DFT results

According to r2SCAN meta-GGA, Na migration by the vacancy mechanism in MoN (Pnma) (on Mo's site, paired with a vacancy of Mo, axes b < c < a) (remark: a structure wasn't relaxed in its final electronic state) has a Bader atomic charge of sodium in the transition-state configuration of 0.81 e, a magnetic moment of Na at the transition state of 0.01 μB, a relaxation volume at the saddle point of 0.6 Å^3, a d_min(Na-N) at the TS of 2.19 Å and a d_min(Na-Mo) at the TS of 2.75 Å.
According to r2SCAN meta-GGA, sodium on the niobium site in NbC (Fm-3m) has a QTAIM atomic charge q(Na) of 0.80 e, an atomic magnetic moment of sodium of 0 μB, an Ω_rel of 1.3 Å^3 and a d_min(Na-C) of 2.32 Å.
According to r2SCAN meta-GGA, an extra Na atom in amorphous WSi2 (relaxed from the largest voids, mean over sites) (remark: a learned potential made the glass) has a net Bader charge on Na at the saddle point of the lowest-barrier jump of 0.77 e, a volume of the Bader basin of Na at the easiest hop's saddle of 7.2 Å^3, an on-site magnetic moment of sodium at the saddle point of the lowest-activation-energy hop of 0 μB and a Na nearest-neighbor distance in the transition state of the easiest hop of 2.53 Å.
According to r2SCAN meta-GGA, interstitial Na in amorphous Ta4N (relaxed from the largest voids, mean over sites) (remark: a learned potential made the glass) has a QTAIM charge of Na at the equilibrium position of 0.70 e, a Bader atomic volume of Na in the relaxed resting position of 6.7 Å^3, a Na magnetic moment at the energy minimum of 0 μB and a first-neighbour distance of the Na atom at its local energy minimum of 2.47 Å.